Calculated properties

Calculations on the gas-phase protolysis HfH2Cl2 + H2 → HfH3Cl + HCl with r2SCAN-D4//ωB97X-D3(BJ) (remark: the same calculation in ωB97M-V missed its lab check on transition metals' reaction enthalpies) yield a ΔrH(298 K) of 216.8 kJ mol⁻¹.
Calculations on an isolated Pt adatom on graphene under 1.5% biaxial tensile strain with transition-state theory on r2SCAN+rVV10 (remark: this method missed its lab check on barriers) yield a per-path rate constant for hopping in the lowest-barrier direction at 25 °C of 2.2e+09 s⁻¹, a per-path rate constant for hopping in the lowest-barrier direction at 100 °C of 8.7e+09 s⁻¹, a per-path rate constant for hopping in the lowest-barrier direction at 250 °C of 4.2e+10 s⁻¹ and a per-path rate constant for hopping in the lowest-barrier direction at 400 °C of 9.9e+10 s⁻¹.
With r²SCAN, we obtain for Al3Nb in I4/mmm, No. 139 (D0₂₂ structure, equibiaxial tension in (001), normal direction relaxed) an in-plane normal stress component parallel to [100] at the stress maximum (positive if tensile) of 23.5 GPa, an in-plane normal stress σ ⊥ [100] at σ_max (+ for tension) of 23.5 GPa, a smallest niobium–aluminum separation at maximum stress between atoms that were neighbours at zero strain of 2.96 Å, a d_max(Nb–Al) at peak stress over pairs that are neighbors at zero strain of 3.09 Å, a minimum Al–Al distance at maximum stress among atoms that are neighbors in the unstrained crystal of 2.96 Å and a max. Al-Al interatomic distance at max. stress (zero-strain neighbor list) of 3.09 Å.
Calculations on DB_Si (back-bonded to 1 Ge + 1 O + 1 Si) in the near-interface region of SiO2/Si0.5Ge0.5(001) with Si0.5Ge0.5 strained in plane to Si (0.7 Å into the Si0.5Ge0.5 from interface 2, total charge 0, reaction: Si-H → H in one of that atom's back bonds) with r²SCAN (remark: one path at one site in one model; the same calculation in HSE06 missed its lab check) yield an activation barrier in the forward direction of 1.83 eV, a reverse barrier of 0.04 eV and an energy of the final state relative to the initial state of 1.79 eV.
With RPBE//rev-vdW-DF2, we obtain for SiH3SiH2 on Cl-precovered Ir(111) (7.8 Cl/nm²) (surface cell area 1.03 nm²) (remark: the same calculation in rev-vdW-DF2 missed its lab check on clean surfaces; a bond is so stretched that an adsorbate may be little more than its pieces; the search may have missed a lower arrangement of the layer) an energy of formation from SiH4(g) and H2(g) of -0.52 eV.
With GGA-PBEsol, we obtain for polar orthorhombic (Pca21) ZrO2 with Ge on 3.12% of the cation sites and Sn on 3.12% of the cation sites (cell and ions relaxed to zero stress, single Zr30GeSnO64 SQS cell) (remark: not checked against measurements) a lattice constant a of 5.271 Å, a lattice constant b of 5.040 Å and a c-axis length of 5.067 Å.
Calculations on RuOF4(ads) → RuF4(ads) + O(ads) on Ru(0001) at a F precoverage of 11.8 nm⁻² (surface cell area 1.02 nm²) with RPBE//rev-vdW-DF2 yield an apparent activation barrier, referenced to the gas-phase reactant of 3.61 eV.
Calculations on an In atom (neighbours O at 2.07, 2.10, 2.11, 2.13 and 2.24 Å; nearest metal In at 3.07 Å) in amorphous oxide of In and Zn in the atomic ratio 1:1 (quenched sample no. 6, free of defects) with LAK ΔSCF on r2SCAN geometries (remark: not checked against measurements; a learned potential made the glass) yield a core-electron binding energy shift ΔCEBE of In 3d from the In mean in the defect-free film of -0.24 eV.
With optB88-vdW on rev-vdW-DF2 geometries, we obtain for an ordered monolayer of the carboxylic acid C7HF5O2 (R-COOH → RCOO* + ½ H2, R = pentafluorophenyl) on clean (110) facet of NiAl (coverage 3.46 molecules nm⁻², 2 per surface cell) (remark: this kind of calculation missed its lab check; such changes were mostly too negative; noisy by about 0.05 eV) a work function difference (coated minus uncoated) of -0.24 eV.
With transition-state theory with Eckart tunneling on CCSD(T)//ωB97X-D3(BJ), we obtain for the gas-phase formation of WO2(CH3S)Cl and HCl from WO2Cl2 and CH3SH by protonolysis (remark: the same calculation in ωB97M-V missed its lab check on rates; its basis overbinds saddles with such heavy atoms, so the barrier is probably too low) a log10 k at 100 °C (high-pressure limit, k in cm³ molecule⁻¹ s⁻¹) of -22.1, a log10 k at 200 °C (high-pressure limit, k in cm³ molecule⁻¹ s⁻¹) of -20.5, a log10 k at 300 °C (high-pressure limit, k in cm³ molecule⁻¹ s⁻¹) of -19.4 and a log10 k at 400 °C (high-pressure limit, k in cm³ molecule⁻¹ s⁻¹) of -18.7.
With PBEsol on HSE06 geometries, we obtain for the F_O–C_O pair in o-HfO2 in Pca21, No. 29 (charge 0, spin 1/2, on the O site with 3 Hf at a mean 2.10 Å and the O site with 4 Hf at a mean 2.18 Å, about C1 symmetry, nucleus: Hf with 6 O at 2.04 to 2.29 Å and 1 C at 2.23 Å, 2.23 Å from the atom with the most spin) (remark: this charge is never the stable one; the electron may be partly the host's own) a ∫(ρ↑ − ρ↓) dV over the atom's Voronoi cell of 0.052 electrons.
Calculations on layered hexagonal (held flat) AlN with Zn on 16.7% of the cation sites and Zr on 16.7% of the cation sites (clamped to the wurtzite phase's (0001) plane at -3% biaxial strain, one quasi-random Al32Zn8Zr8N48 cell) with r2SCAN+rVV10 (remark: not checked against measurements) yield a film energy relative to the wurtzite-type film of 509.2 meV per formula unit.
Calculations on Co on Si's site in 3C-SiC in F-43m (net spin 3 μB at charge 0 and 4 μB at charge -1, in a metastable form at charge 0) with HISS (remark: the spin is unsure; such values missed their lab check) yield a lattice relaxation energy in charge state 0, starting from the relaxed structure of charge state -1 of 0.30 eV, a Huang–Rhys factor on the q = 0 potential energy surface, starting from the q = -1 structure of 4.5, an accepting-mode phonon energy ħΩ for charge state 0, along the 0/-1 configuration coordinate of 57 meV, a lattice relaxation energy in charge state -1, starting from the relaxed structure of charge state 0 of 0.32 eV, a Huang–Rhys factor on the q = -1 potential energy surface, starting from the q = 0 structure of 4.6 and an accepting-mode phonon energy ħΩ for charge state -1, along the 0/-1 configuration coordinate of 60 meV.
With ωB97M-V/C-PCM//B3LYP-D4, we obtain for the NH3-assisted oxidation by H2O2 in water of the Ge-Si bond in a Ge(SiH3)2(OH)-SiH3 cluster representing SiGe (cluster + 3 explicit waters, 1 mol dm⁻³ etchant as a preassociated complex, competing non-lowest path, multistep oxidation) (remark: this method missed its lab check; the vibrations don't confirm a saddle; ωB97M-V's barriers for Ge and SiGe are far above those from measured etch rates) an effective activation Gibbs energy at 25 °C (maximum rise above the lowest preceding minimum, reactants included) of 58.3 kJ mol⁻¹.
Calculations on an individual H atom on an uncovered InP(110) substrate with r2SCAN+rVV10 (remark: not checked against measurements) yield an adatom adsorption energy E_ads (gas-phase atom as zero, negative if bound) of -2.079 eV.
With HSE, we obtain for a Cd_Ga center in GaN (charge 0, spin 1/2, about Cs symmetry, nucleus: Cd with 4 N at 2.14 to 2.26 Å, part of the defect, 2.26 Å from the atom with the most spin) a ∫(ρ↑ − ρ↓) dV over the atom's Voronoi cell of 0.041 electrons, a s-orbital spin population in the atom's PAW sphere of -0.016 electrons, a local p-channel spin population (PAW-sphere projection) of 0.023 electrons, a Nd↑ − Nd↓ in the atom's PAW sphere of 0.041 electrons and a f-orbital spin population in the atom's PAW sphere of 0.003 electrons.